Calculated properties

SbCl5 (antimony pentachloride) (space group P63/mmc) | HSE06 hybrid DFT | computed min. direct gap 2.66 eV
LiSc5S8 (space group C2/m) | HSE06 hybrid DFT | computed min. direct gap 1.46 eV